Calculated properties

## orthorhombic SiSe2 [Ibam], P on Si's site
r2SCAN+rVV10, against HSE06's band edges results
depth ΔE of the deepest defect level from the closer of E_c and E_v: 1.28 eV
dopant donor ionization energy E_C − E_D: 1.34 eV
acceptor CTL w.r.t. VBM: 1.62 eV

## HfTiO₄ [P1̄, #2], interstitial silicon atom
r2SCAN, against HSE06's band edges results
depth ΔE of the deepest defect level from the closer of E_c and E_v: 1.46 eV

## Ga₇AlO₁₂ [P1̄, #2], interstitial gold atom
r2SCAN, against HSE06's band edges results
depth ΔE of the deepest defect level from the closer of E_c and E_v: 1.01 eV

## Te-I, interstitial hydrogen atom
r2SCAN+rVV10, against HSE06's band edges results
depth ΔE of the deepest defect level from the closer of E_c and E_v: 0.18 eV
donor ionisation energy (E_C − E_D): 0.18 eV
acceptor CTL w.r.t. VBM: 0.43 eV
E_f(H_i⁺, E_F = E_VBM): 1.31 eV

## Ba2Y2O5 [C2/m], interstitial Mg
a hydrogen-like model (on r2SCAN's band mass) results
remark: a hydrogen-like estimate
depth ΔE of the deepest defect level from the closer of E_c and E_v: 0.14 eV

## Pb₃TiO₅ [P2₁, #4], thallium incorporated on the lead sublattice
r2SCAN, against HSE06's band edges results
depth ΔE of the deepest defect level from the closer of E_c and E_v: 1.02 eV
acceptor CTL w.r.t. VBM: 1.02 eV
defect capture barrier E_b (classical): 0.73 eV
acceptor PL peak energy: 1.63 eV

## Be₂Sn₂AsP₃ [C2, #5], silicon incorporated on the phosphorus sublattice
r2SCAN, against HSE06's band edges results
depth ΔE of the deepest defect level from the closer of E_c and E_v: 0.22 eV
acceptor CTL w.r.t. VBM: 0.22 eV
defect capture barrier E_b (classical): 2.41 eV
acceptor PL peak energy: 1.13 eV

## Ge₂As₂Se₅ [P3̄m1, #164], antimony incorporated on the selenium sublattice
a hydrogen-like model (on r2SCAN+rVV10's band mass) results
remark: a hydrogen-like estimate
depth ΔE of the deepest defect level from the closer of E_c and E_v: 0.00 eV
antimony acceptor ionization energy: 0.00 eV